DFT results

SiHN(CH<sub>3</sub>)<sub>2</sub>* → N(CH<sub>3</sub>)<sub>2</sub>* + SiH* on Co/Si-terminated CoSi<sub>2</sub>(110) by harmonic transition-state theory on rev-vdW-DF2 (remark: this method missed its lab check on barriers) -> log10 of the forward rate constant in s⁻¹ (200 °C) 6.9, log10 of the forward rate constant in s⁻¹ (300 °C) 7.8, log10 of the forward rate constant in s⁻¹ (400 °C) 8.5, log10 of the backward rate constant in s⁻¹ (300 °C, per site at unit coverages) 3.1
dissociation of adsorbed N<sub>2</sub>H<sub>4</sub> into 2 adsorbed NH<sub>2</sub> on Ru(10-15) at an acac precoverage of 1.8 nm⁻², 1.69 nm² cell, acac: acetylacetonate by harmonic transition-state theory on r2SCAN+rVV10//rev-vdW-DF2 (remark: the same calculation in rev-vdW-DF2 missed its lab check on clean surfaces' barriers) -> log10 of the forward rate constant in s⁻¹ (200 °C) 8.5, log10 of the forward rate constant in s⁻¹ (300 °C) 9.4, log10 of the forward rate constant in s⁻¹ (400 °C) 10.0, log10 of the backward rate constant in s⁻¹ (300 °C, per site at unit coverages) -11.9
reaction Al(CH3)* → Al* + CH3* on Al/Ni-terminated NiAl(110) precovered with 5.3 Al(CH3) per nm², 0.94 nm² cell by harmonic transition-state theory on RPBE//rev-vdW-DF2 -> log10 of the forward rate constant in s⁻¹ (200 °C) -9.9, log10 of the forward rate constant in s⁻¹ (300 °C) -6.0, log10 of the forward rate constant in s⁻¹ (400 °C) -3.3, log10 of the backward rate constant in s⁻¹ (300 °C, per site at unit coverages) 7.5
reaction Rh(acac)(cod)* + O* → Rh(CH3C(O)CHC(CH2)O)(cod)* + OH* on Rh(211), acac: acetylacetonate, cod: 1,5-cyclooctadiene by harmonic transition-state theory on RPBE//rev-vdW-DF2 (remark: the barrier may be too low, as DFT didn't follow the whole path; the barrier may be far too high, as the path may not begin at the reactant's lowest pose) -> log10 of the forward rate constant in s⁻¹ (200 °C, per site at unit coverages) 0.2, log10 of the forward rate constant in s⁻¹ (300 °C, per site at unit coverages) 2.4, log10 of the forward rate constant in s⁻¹ (400 °C, per site at unit coverages) 3.9, log10 of the backward rate constant in s⁻¹ (300 °C, per site at unit coverages) -1.2
the reaction Si2H6* → 2 SiH3* on Ni/Si-terminated NiSi(111) precovered with 0.6 iPr-dad per nm², 1.54 nm² cell, iPr-dad: 1,4-diisopropyl-1,4-diazabutadiene by harmonic transition-state theory on RPBE//rev-vdW-DF2 (remark: an adsorbed state may be short-lived; the reactant is unbound in this method, so this means little) -> log10 of the forward rate constant in s⁻¹ (200 °C) 6.7, log10 of the forward rate constant in s⁻¹ (300 °C) 7.8, log10 of the forward rate constant in s⁻¹ (400 °C) 8.5
reaction OC(O)CHC(O)O* + O* → OC(O)CC(O)O* + OH* on the Pt(111) surface by harmonic transition-state theory on optB88-vdW//rev-vdW-DF2 (remark: the same calculation in rev-vdW-DF2 missed its lab check on barriers) -> log10 of the forward rate constant in s⁻¹ (200 °C, per site at unit coverages) -2.0, log10 of the forward rate constant in s⁻¹ (300 °C, per site at unit coverages) 0.7, log10 of the forward rate constant in s⁻¹ (400 °C, per site at unit coverages) 2.6, log10 of the backward rate constant in s⁻¹ (300 °C, per site at unit coverages) 1.1
reaction Mo((CH3)3CN)2(N(CH3)2)2* → Mo((CH3)3CN)2(CH3NCH2)(N(CH3)2)* + H* on Mo(321) precovered with 7.8 H per nm², 1.67 nm² cell by harmonic transition-state theory on RPBE//rev-vdW-DF2 (remark: may be too fast, as any rise to the separated fragments isn't counted; the reactant is unbound in this method, so this means little) -> log10 of the forward rate constant in s⁻¹ (200 °C) 5.7, log10 of the forward rate constant in s⁻¹ (300 °C) 7.1, log10 of the forward rate constant in s⁻¹ (400 °C) 8.0
surface reaction N(CH<sub>3</sub>)<sub>2</sub>* → CH<sub>3</sub>N* + CH<sub>3</sub>* over Al-terminated D0_23-ZrAl<sub>3</sub>(110) by harmonic transition-state theory on optB88-vdW//rev-vdW-DF2 (remark: the same calculation in rev-vdW-DF2 missed its lab check on barriers) -> log10 of the forward rate constant in s⁻¹ (200 °C) -6.7, log10 of the forward rate constant in s⁻¹ (300 °C) -3.0, log10 of the forward rate constant in s⁻¹ (400 °C) -0.4, log10 of the backward rate constant in s⁻¹ (300 °C, per site at unit coverages) -7.0
I transfer from adsorbed SiI<sub>2</sub>N(CH<sub>3</sub>)<sub>2</sub> to the Mo/Si-terminated tetragonal MoSi<sub>2</sub>(110) surface to give SiIN(CH<sub>3</sub>)<sub>2</sub>* and I* by harmonic transition-state theory on RPBE//rev-vdW-DF2 (remark: an adsorbate has partly split; no saddle was found on the path) -> log10 of the forward rate constant in s⁻¹ (200 °C) 9.6, log10 of the forward rate constant in s⁻¹ (300 °C) 10.0, log10 of the forward rate constant in s⁻¹ (400 °C) 10.3, log10 of the backward rate constant in s⁻¹ (300 °C, per site at unit coverages) 13.1
bond scission Si<sub>2</sub>H<sub>6</sub>* → SiH<sub>3</sub>SiH<sub>2</sub>* + H* on Ru/Si-terminated CsCl-structure RuSi(110) bearing 3.1 coadsorbed PF<sub>3</sub> per nm², 0.97 nm² cell by harmonic transition-state theory on r2SCAN+rVV10//rev-vdW-DF2 (remark: the same calculation in rev-vdW-DF2 missed its lab check on clean surfaces' barriers; an adsorbate has partly split; it may split as it lands) -> log10 of the forward rate constant in s⁻¹ (200 °C) 3.6, log10 of the forward rate constant in s⁻¹ (300 °C) 5.2, log10 of the forward rate constant in s⁻¹ (400 °C) 6.4
dissociation of adsorbed Ta(CH<sub>3</sub>O)<sub>2</sub>(NH<sub>2</sub>) to adsorbed Ta(CH<sub>3</sub>O)(NH<sub>2</sub>) and CH<sub>3</sub>O on N-terminated ε-TaN(10-11) by harmonic transition-state theory on r2SCAN+rVV10//rev-vdW-DF2 (remark: the same calculation in rev-vdW-DF2 missed its lab check on barriers) -> log10 of the forward rate constant in s⁻¹ (200 °C) 8.0, log10 of the forward rate constant in s⁻¹ (300 °C) 9.0, log10 of the forward rate constant in s⁻¹ (400 °C) 9.7, log10 of the backward rate constant in s⁻¹ (300 °C, per site at unit coverages) 5.0
Al–I bond cleavage in Al(CH<sub>3</sub>CH(CH<sub>2</sub>)CH<sub>3</sub>)2I* to give Al(CH<sub>3</sub>CH(CH<sub>2</sub>)CH<sub>3</sub>)2* and I* on the Al-terminated (110) surface of Al<sub>3</sub>Ti by harmonic transition-state theory on RPBE//rev-vdW-DF2 (remark: no saddle, as the path falls straight to the products; further bonds break past the saddle) -> log10 of the forward rate constant in s⁻¹ (200 °C) 11.7, log10 of the forward rate constant in s⁻¹ (300 °C) 11.8, log10 of the forward rate constant in s⁻¹ (400 °C) 11.9, log10 of the backward rate constant in s⁻¹ (300 °C, per site at unit coverages) 7.7, log10 of the reaction probability per collision from the gas (300 °C) -7.3
reaction Ir(CH2CHCHCH2)(Cp)* → Ir(CH2CHCHCH2)* + (Cp)* on Ir(211) precovered with 7.7 O per nm², 1.82 nm² cell by harmonic transition-state theory on r2SCAN+rVV10//rev-vdW-DF2 (remark: the same calculation in rev-vdW-DF2 missed its lab check on clean surfaces' barriers; the barrier may be too high, as the path starts above the reactants' lowest state; DFT didn't follow the whole path; may be too fast, as any rise to the separated fragments isn't counted) -> log10 of the forward rate constant in s⁻¹ (200 °C) -4.9, log10 of the forward rate constant in s⁻¹ (300 °C) -1.9, log10 of the forward rate constant in s⁻¹ (400 °C) 0.2, log10 of the reaction probability per collision from the gas (300 °C, if the layer doesn't block it) 0.0
reaction Ti(N(CH3)2)3(Cp)* → Ti(N(CH3)2)2(Cp)* + N(CH3)2* on Si-terminated C54-TiSi2(111) precovered with 4.4 I per nm², 1.82 nm² cell by harmonic transition-state theory on rev-vdW-DF2 (remark: this method missed its lab check on clean surfaces' barriers; the layer rearranges into a higher form than its reference, and a lower one may exist; may be too fast, as any rise to the separated fragments isn't counted) -> log10 of the forward rate constant in s⁻¹ (200 °C) 1.1, log10 of the forward rate constant in s⁻¹ (300 °C) 2.9, log10 of the forward rate constant in s⁻¹ (400 °C) 4.2, log10 of the reaction probability per collision from the gas (300 °C, if the layer doesn't block it) -10.6
surface step MoCl<sub>4</sub>* + SiI<sub>3</sub>* → MoCl<sub>3</sub>* + SiClI<sub>3</sub>* on the silicon-terminated (110) face of Mo<sub>5</sub>Si<sub>3</sub> by harmonic transition-state theory on optB88-vdW//rev-vdW-DF2 (remark: the same calculation in rev-vdW-DF2 missed its lab check on barriers; a bond is so stretched that an adsorbate may be little more than its pieces; close to its periodic image, so may depend on the cell's size; the barrier may be far too high, as the path may not begin at the reactant's lowest pose; the path may not begin at the reactant's pose; only an estimate, as no saddle converged; further bonds break past the saddle) -> log10 of the forward rate constant in s⁻¹ (200 °C, per site at unit coverages) -8.3, log10 of the forward rate constant in s⁻¹ (300 °C, per site at unit coverages) -4.4, log10 of the forward rate constant in s⁻¹ (400 °C, per site at unit coverages) -1.6
surface reaction CH<sub>3</sub>OH(a) → CH<sub>2</sub>OH(a) + H(a) on the Si termination of HfSi(210) (unit cell axes b < c < a) by harmonic transition-state theory on rev-vdW-DF2 (remark: this method missed its lab check on barriers) -> log10 of the forward rate constant in s⁻¹ (200 °C) -0.7, log10 of the forward rate constant in s⁻¹ (300 °C) 1.5, log10 of the forward rate constant in s⁻¹ (400 °C) 3.1, log10 of the backward rate constant in s⁻¹ (300 °C, per site at unit coverages) 7.7, log10 of the reaction probability per collision from the gas (300 °C) -4.9
ring opening of adsorbed cyclo[CH(CH<sub>3</sub>)CH<sub>2</sub>N(CH<sub>3</sub>)<sub>2</sub>SiHO] to SiHN(CH<sub>2</sub>CH(CH<sub>3</sub>)(O))(CH<sub>3</sub>)<sub>2</sub>* on Ni(111) by harmonic transition-state theory on rev-vdW-DF2 (remark: this method missed its lab check on barriers) -> log10 of the forward rate constant in s⁻¹ (200 °C) -1.5, log10 of the forward rate constant in s⁻¹ (300 °C) 0.9, log10 of the forward rate constant in s⁻¹ (400 °C) 2.6, log10 of the backward rate constant in s⁻¹ (300 °C) 9.6
elementary step Si<sub>3</sub>H<sub>8</sub>* → SiH<sub>3</sub>SiHSiH<sub>3</sub>* + H* on NbSi<sub>2</sub>(10-12) (Si termination) with CH<sub>3</sub> pre-adsorbed at 7.8 per nm², 1.53 nm² cell by harmonic transition-state theory on RPBE//rev-vdW-DF2 (remark: the surface itself rearranges; it may split as it lands; the barrier may be too high, as the path starts above the reactants' lowest state; the layer rearranges into a higher form than its reference, and a lower one may exist; may include a further rebuilding of the surface; the reactant is unbound in this method, so this means little) -> log10 of the forward rate constant in s⁻¹ (200 °C) -14.4, log10 of the forward rate constant in s⁻¹ (300 °C) -10.1, log10 of the forward rate constant in s⁻¹ (400 °C) -7.0
Si<sub>3</sub>H<sub>8</sub>* → SiH<sub>3</sub>SiH<sub>2</sub>SiH<sub>2</sub>* + H* on Ni-precovered, Si-terminated NiSi<sub>2</sub>(111) (15.6 Ni/nm²), 1.15 nm² cell by harmonic transition-state theory on optB88-vdW//rev-vdW-DF2 (remark: the same calculation in rev-vdW-DF2 missed its lab check on clean surfaces' barriers; an adsorbate has partly split; it may split as it lands) -> log10 of the forward rate constant in s⁻¹ (200 °C) 11.0, log10 of the forward rate constant in s⁻¹ (300 °C) 11.4, log10 of the forward rate constant in s⁻¹ (400 °C) 11.7
the reaction Cu(hfac)(vtms)* → Cu(vtms)* + hfac* on Al-terminated θ-CuAl2(001) precovered with 1.6 CH3CH(CH2)CH3 per nm², 1.83 nm² cell, hfac: hexafluoroacetylacetonate, vtms: vinyltrimethylsilane, SiC5H12 by harmonic transition-state theory on r2SCAN+rVV10//rev-vdW-DF2 (remark: the same calculation in rev-vdW-DF2 missed its lab check on clean surfaces' barriers; the layer has a lower arrangement that the search missed; may be too fast, as any rise to the separated fragments isn't counted) -> log10 of the forward rate constant in s⁻¹ (200 °C) 9.1, log10 of the forward rate constant in s⁻¹ (300 °C) 9.7, log10 of the forward rate constant in s⁻¹ (400 °C) 10.2, log10 of the reaction probability per collision from the gas (300 °C, if the layer doesn't block it) 0.0
reaction AlCpCl* → AlCl* + (Cp)* on Al/Rh-terminated RhAl(110) by harmonic transition-state theory on r2SCAN+rVV10//rev-vdW-DF2 (remark: the same calculation in rev-vdW-DF2 missed its lab check on barriers; an adsorbate's ring lies on the surface, and has nearly left its metal) -> log10 of the forward rate constant in s⁻¹ (200 °C) 9.6, log10 of the forward rate constant in s⁻¹ (300 °C) 10.3, log10 of the forward rate constant in s⁻¹ (400 °C) 10.8
surface reaction AlCl3(ads) → AlCl2(ads) + Cl(ads) on Al/Sc-terminated Al3Sc(111) with 10.3 Sc adatoms per nm², supercell area of 1.16 nm² by harmonic transition-state theory on rev-vdW-DF2 (remark: this method missed its lab check on clean surfaces' barriers; the program warned about an electronic state; an adsorbed state may be short-lived; it may split as it lands; the surface itself rearranges; may be too fast, as any rise to the separated fragments isn't counted) -> log10 of the forward rate constant in s⁻¹ (200 °C) 11.0, log10 of the forward rate constant in s⁻¹ (300 °C) 11.3, log10 of the forward rate constant in s⁻¹ (400 °C) 11.6
the reaction CH2CCH2* → CH2CCH* + H* on Co(0001) by harmonic transition-state theory on optB88-vdW//rev-vdW-DF2 (remark: the same calculation in rev-vdW-DF2 missed its lab check on barriers; the program warned about an electronic state; the saddle is mainly another motion than the bond's breaking) -> log10 of the forward rate constant in s⁻¹ (200 °C) 9.9, log10 of the forward rate constant in s⁻¹ (300 °C) 10.4, log10 of the forward rate constant in s⁻¹ (400 °C) 10.8
dissociation of adsorbed Al(CH<sub>3</sub>)<sub>2</sub>Cl into adsorbed Al(CH<sub>3</sub>)<sub>2</sub> and adsorbed Cl on the Al-terminated (100) surface of RuAl precovered with 2.5 ethylcyclopentadienyl (EtCp) per nm², 1.61 nm² cell by harmonic transition-state theory on rev-vdW-DF2 (remark: this method missed its lab check on clean surfaces' barriers; the saddle has no imaginary mode on a rigid slab; the layer rearranges into a higher form than its reference, and a lower one may exist; the search may have missed a lower arrangement of the layer; may be too fast, as any rise to the separated fragments isn't counted) -> log10 of the forward rate constant in s⁻¹ (200 °C) 10.6, log10 of the forward rate constant in s⁻¹ (300 °C) 11.3, log10 of the forward rate constant in s⁻¹ (400 °C) 11.8